DFT results

formula; space group; theory; result
MgZr5; P-62m; r2SCAN meta-GGA; "number of 4d electrons per zirconium atom in filled states 3.2; occupied Zr 4d band centre relative to EF -1.22 eV"
Cu2Ga3NiScZr2; Amm2; r2SCAN meta-GGA; "number of 3d electrons per copper atom in filled states 9.6; occupied Cu 3d band centre relative to EF -3.55 eV; number of 4s electrons per gallium atom in filled states 1.2; occupied Ga 4s band centre relative to EF -6.79 eV; number of 4p electrons per gallium atom in filled states 2.6; occupied Ga 4p band centre relative to EF -2.87 eV"
Ag5Mg; Amm2; r2SCAN meta-GGA; "number of 4d electrons per silver atom in filled states 9.9; occupied Ag 4d band centre relative to EF -4.89 eV"
Tl3Sr2PaTe6; C2/m; r2SCAN+rVV10; "number of 6s electrons per thallium atom in filled states 1.9; centroid of the occupied Tl 6s PDOS (E_VBM = 0) -4.63 eV; number of 6p electrons per thallium atom in filled states 1.1; number of 6d electrons per protactinium atom in filled states 2.9; number of 5f electrons per protactinium atom in filled states 1.7; centroid of the occupied Pa 5f PDOS (E_VBM = 0) -1.03 eV"
Co5InSc2Si2; P4/mbm; r2SCAN meta-GGA; "number of 5p electrons per indium atom in filled states 2.6; occupied In 5p band centre relative to EF -3.23 eV; number of 3p electrons per silicon atom in filled states 3.0; occupied Si 3p band centre relative to EF -4.29 eV"
Tl3La2NdSe6; C2/m; r2SCAN+rVV10; "number of 5d electrons per neodymium atom in filled states 1.8; number of 4p electrons per selenium atom in filled states 4.6; centroid of the occupied Se 4p PDOS (E_VBM = 0) -2.21 eV"
Ga4Ni5V; P4/mmm; r2SCAN meta-GGA; "number of 3d electrons per vanadium atom in filled states 3.9; occupied V 3d band centre relative to EF -2.10 eV; number of 3d electrons per nickel atom in filled states 8.9; occupied Ni 3d band centre relative to EF -2.31 eV; number of 4s electrons per gallium atom in filled states 1.1; occupied Ga 4s band centre relative to EF -7.90 eV"
As4GaLa2Pd3; P-4m2; r2SCAN meta-GGA; "number of 5d electrons per lanthanum atom in filled states 2.0; occupied La 5d band centre relative to EF -3.10 eV; number of 4f electrons per lanthanum atom in filled states 0.2; occupied La 4f band centre relative to EF -1.80 eV; number of 4d electrons per palladium atom in filled states 9.2; occupied Pd 4d band centre relative to EF -3.74 eV"
CaCu2MgSi2; P-3m1; r2SCAN meta-GGA; "number of 3d electrons per copper atom in filled states 9.7; occupied Cu 3d band centre relative to EF -3.71 eV; number of 3p electrons per silicon atom in filled states 3.8; occupied Si 3p band centre relative to EF -2.89 eV"
F12Sb2Sr; C2; r2SCAN+rVV10; "number of 5s electrons per antimony atom in filled states 0.6; centroid of the occupied Sb 5s PDOS (E_VBM = 0) -6.67 eV; number of 5p electrons per antimony atom in filled states 0.8; centroid of the occupied Sb 5p PDOS (E_VBM = 0) -3.49 eV; number of 2p electrons per fluorine atom in filled states 5.6; centroid of the occupied F 2p PDOS (E_VBM = 0) -1.47 eV"
TbGa3; Pm-3m; r2SCAN meta-GGA; "number of 5d electrons per terbium atom in filled states 2.6; occupied Tb 5d band centre relative to EF -2.69 eV; number of 4s electrons per gallium atom in filled states 1.1; occupied Ga 4s band centre relative to EF -6.05 eV; number of 4p electrons per gallium atom in filled states 1.9; occupied Ga 4p band centre relative to EF -3.18 eV"
Sc4Mg3Co; P4/mmm; r2SCAN meta-GGA; "number of 3d electrons per scandium atom in filled states 2.1; occupied Sc 3d band centre relative to EF -1.25 eV; number of 3d electrons per cobalt atom in filled states 7.8; occupied Co 3d band centre relative to EF -2.16 eV"
cerium monotelluride; Pm-3m; r2SCAN+rVV10; "number of 5d electrons per cerium atom in filled states 2.2; number of 4f electrons per cerium atom in filled states 1.2; occupied Ce 4f band centre relative to EF -0.81 eV; number of 5s electrons per tellurium atom in filled states 1.6; occupied Te 5s band centre relative to EF -11.93 eV; number of 5p electrons per tellurium atom in filled states 4.4"
Cl4KOV; C2; r2SCAN+rVV10; "number of 3p electrons per chlorine atom in filled states 5.4; centroid of the occupied Cl 3p PDOS (E_VBM = 0) -1.58 eV"
Au6In2La; Immm; r2SCAN meta-GGA; "number of 5s electrons per indium atom in filled states 1.4; occupied In 5s band centre relative to EF -5.41 eV; number of 5p electrons per indium atom in filled states 2.2; occupied In 5p band centre relative to EF -3.70 eV"
TiVSb; I4/mmm; r2SCAN meta-GGA; "number of 3d electrons per titanium atom in filled states 3.0; occupied Ti 3d band centre relative to EF -1.71 eV; number of 3d electrons per vanadium atom in filled states 4.0; occupied V 3d band centre relative to EF -1.54 eV; number of 5s electrons per antimony atom in filled states 1.5; occupied Sb 5s band centre relative to EF -10.54 eV"